Calculated properties

Q: What does DFT (PBEsol) give for PdNiSi2 in P21/m (-0.75% biaxial strain in the (001) plane)?
A: The calculated band gap is 0.00 eV.

Q: What does SevenNet-0 (machine-learned potential) give for HfTaO4 in P-4m2?
A: The shear modulus (Hill average) is 54.05 GPa, the Young's modulus (Hill average) is 147.2 GPa, the elastic constant C11 is 292.4 GPa, the elastic constant C12 is 222.4 GPa, the elastic constant C13 is 89.28 GPa and the elastic constant C33 is 253.4 GPa.

Q: What does HSE06 hybrid DFT give for cubic BaTiO3 in Pm-3m?
A: The calculated band gap is 3.18 eV.
In experiments on BaTiO3 (Pm-3m), the band gap is 3.41 eV (thermal gap from high-temperature equilibrium conductivity (above 600 C), conductivity minimum vs PO2).

Task: estimate the DFT (PBE) result for PtInTl in F-43m.
Answer: energy of formation -0.25 eV/atom

Task: estimate the HSE06@PBE result for a freestanding sheet of SnBiInTe4 (biaxial strain ε∥ = -0.75%) (remark: doubtful).
Answer: electron affinity 4.39 eV

Q: What does DFT-LDA give for VMoSe4 in P-6m2 (in the unit cell of TaMoSe4)?
A: The density of states within about 0.2 eV of the Fermi level is 0.278 states/eV per atom, the spin polarisation near the Fermi level is -40.13 % and the largest spin moment on one atom is 0.884 μB.

Task: estimate the DFT-LDA result for TaTiN2 in P4/mmm (+2.4% biaxial strain in the (001) plane, other dimensions held).
Answer: lowest optical phonon at the zone centre (negative if imaginary) 145.8 cm⁻¹

Task: estimate the PW91 result for MnPd2Sb in P4/mmm (antiferromagnetic order between adjacent (110) planes).
Answer: calculated band gap 0.00 eV